First-principles data

| Compound | Space group | System | Theory | Remark | Result |
|---|---|---|---|---|---|
| Nb₄HfN₅ | I4/m | (100) surface plane, film 14.1 angstroms in thickness | EV93 | - | WF 2.64 eV |
| Pt₂MoSiGe₂ | Pmc2₁ | (110) surface plane, film 9.9 angstroms in thickness | HISS | doubtful: it includes the strain energy of another functional's geometry | surface energy σ 2.00 J/m2 |
| Pb₂Sn₂MgSe₅ | Cm | - | r²SCAN+rVV10 | doubtful: it includes the strain energy of another functional's geometry | MgPb₄Se₅–MgSn₄Se₅ mixing energy (C2/m endmembers as reference) 1.661 meV per atom |
| Al5NAs4 | Cm | (010) surface, 3.8 Å film | vdW-DF3-opt2 | - | electron affinity χ 3.67 eV |
| GaCuPt₂ | I4/mmm | (100) surface plane, film 4.0 angstroms in thickness | HISS+SOC | doubtful: it includes the strain energy of another functional's geometry | surface energy σ 1.84 J/m2 |
| NaCNS | Pnma | P_S center, 1 of 8 replaced | HSE06 | - | substitutional energy 2.24 eV |
| BeRbCl₃ | C2/m | V_Cl⁰ center (4-fold site), 30 atoms per supercell | HSE06 | - | calculated largest Eg near the Fermi energy 4.359 eV; calculated occupied-unoccupied gap 1.806 eV; total spin moment per cell 1 μB; largest single-site spin moment (m_max) 0.181 μB |
| Pb₃Se₂Te | P3̄m1 | - | r²SCAN+rVV10 | - | calculated minimum direct band gap 0.725 eV |
| NaPS₃ | P2₁/m | As_S center (site 3 of 5), 1 of 24 replaced | PBE0 | - | calculated largest Eg near the Fermi energy 2.454 eV; calculated occupied-unoccupied gap 2.454 eV; total spin moment per cell 1 μB; largest single-site spin moment (m_max) 0.347 μB |
| MoO₂Cl₂ | Pmc2₁ | two-dimensional crystal, number of layers: 1 | rVV10 | - | calculated minimum direct band gap 2.161 eV |
| NaLiTaNbTe4 | C2/m | - | SOGGA | doubtful: it includes the strain energy of another functional's geometry | formation energy per atom -0.59 eV atom⁻¹ |
| PdBaP | I4₁md | - | PBEsol | without LO-TO splitting | top zone-centre optical mode 287 cm^-1 |
| FeTi₅N₆ | C2/m | (010) surface plane, film 4.5 angstroms in thickness | r2SCAN | not the ground state | avg. NN distance rNN 2.041 Å; film thickness measured between the outermost atomic centers 2.930 Å; min. internuclear distance 1.996 Å |
| InHg₂CsSe₄ | I222 | As_Se center, 1 of 16 replaced | HSE06 | - | calculated largest Eg near the Fermi energy 1.659 eV; calculated occupied-unoccupied gap 1.659 eV; total spin moment per cell 1 μB; largest single-site spin moment (m_max) 0.481 μB |
| Ga₅NP₃As | R3m | (112̄0) surface plane, film 5.6 angstroms in thickness | HSE06 | - | electron affinity χ 4.51 eV |
| Cu₃Co | C2/m | - | WC | doubtful: it includes the strain energy of another functional's geometry | formation energy per atom 0.14 eV atom⁻¹ |